Computed values

crystal	symmetry	system	experiment	functional	calculated band-gap energy [eV]
W4Cr5	I4/mmm	(100)-oriented surface, 8.9 Å thin film	-	HISS	0.00
Fe2Pd8Au	C2/m	(001)-oriented surface, 11.8 Å thin film	-	HSE06	0.00
Ta2WMo3N4	P4mm	(110)-oriented surface, 8.5 Å thin film	-	HSEsol	0.00
Hf3PtAl3Ge2	P-62m	(10-10)-oriented surface, 5.9 Å thin film	-	HSE12s	0.00
HfRuNiSi2	I-4m2	(100)-oriented surface, 5.7 Å thin film	-	HSE06	0.00
V2MoO6	P42/mnm	(001) surface, 12.3 Å film	-	HSE06	0.00
CrB	-	(100) film, ~9 Å thick	-	HSE06	0.00
Mn2B	Fddd	-	Mn2B (phase not stated): band gap 0 eV (a metal, no gap)	LDA	0.00
Mg3MoN4	C2/m	(100)-oriented surface, 9.0 Å thin film	-	HSE06	3.46
Ba3In2As4	C2/m	(010)-oriented surface, 8.8 Å thin film	-	r2SCAN	0.72
SiSe	Cmc21	sheet, 2 layers	-	r2SCAN+D3(BJ)	0.78
Ca2GeTe3	Immm	-	-	PBE0	2.23
LaFe2Si	-	(11-20) film, film thickness ~8 Å, plane indexed on the ordered lattice, Mn replacing the outermost Fe atoms	-	PBEsol	0.00
MgCuInTe3	Cm	(010)-oriented surface, 8.9 Å thin film	-	HSE06	2.09
BaAgBiS3	P21/m	-	-	rev-vdW-DF2	1.03
BaSr2Au3In9	Fmm2	-	-	HSE06	0.00